DFT results

## Al5Mg3Ba4 in P63/mmc, No. 194
r2SCAN+rVV10 results
average volume per atom: 28.7 Å^3/atom

## cadmium tin nitride in Pna21, No. 33
r2SCAN results
average volume per atom: 15.6 Å^3/atom